{"formula": "KNaLiCu3P2", "sg": "R3m", "xc": "DFT (PBEsol)", "orientationally averaged effective hole mass (harmonic average) [m₀]": 0.192, "Voigt–Reuss–Hill shear modulus [GPa]": 21.39, "isotropic Young's modulus in the Voigt–Reuss–Hill (VRH) scheme [GPa]": 53.83, "C11 [GPa]": 71.09, "C12 [GPa]": 30.98}
{"formula": "Hf3TiO8", "sg": "Cmmm", "case": "on the lattice of Hf3ZrO8", "xc": "evGW0@r2SCAN", "theoretical E_g [eV]": 3.4}
{"formula": "HfZrPdS6", "sg": "P1", "case": "+2% biaxial strain parallel to (010), zero out-of-plane strain", "xc": "rev-vdW-DF2", "electron effective mass [m₀]": 0.43}
{"formula": "Sr2YScCu4Zn4", "sg": "C2/m", "xc": "PET-OMat-S (machine-learned potential)", "Voigt–Reuss–Hill shear modulus [GPa]": 17.83, "isotropic Young's modulus in the Voigt–Reuss–Hill (VRH) scheme [GPa]": 47.95, "isotropic Poisson ratio (VRH)": 0.345, "v_L (polycrystal) [km/s]": 3.711, "polycrystalline transverse sound velocity [km/s]": 1.806, "Debye temperature from elastic constants [K]": 219.4}
{"formula": "HfTiP", "sg": "P-62m", "case": "under uniaxial strain of -1% in the [11-20] direction", "xc": "rMS-RPBEl", "power reflection coefficient at 589 nm [%]": 62.38, "refractive index at a wavelength of 589 nm": 3.005, "optical extinction coefficient at a wavelength of 589 nm": 3.989, "refractive index at a wavelength of 193 nm": 2.222, "optical extinction coefficient at a wavelength of 193 nm": 2.277}
{"formula": "As2OS2", "sg": "P4/nmm", "xc": "HSE06+D3(BJ)", "ΔH_f [eV per atom]": -0.3}
{"formula": "YCrPt6", "sg": "P4/mmm", "xc": "DFT-LDA", "theoretical E_g [eV]": 0.0}
{"formula": "beta-acetonitrile (C2H3N)", "sg": "Cmc21", "case": "+1.5% uniaxial strain along [010]", "xc": "HSE06+D3", "theoretical E_g [eV]": 8.2}